monoclinic C5H7N3O2S (P21/c) | r2SCAN+rVV10 | zz component of the S electric-field-gradient tensor in its principal axis system -21.5 ×10²¹ V/m² | sulfur electric field gradient (EFG) asymmetry parameter 0.91 | S NQCC (absolute value) 36.1 MHz | highest zero-field quadrupole resonance frequency of the S nuclei 20.4 MHz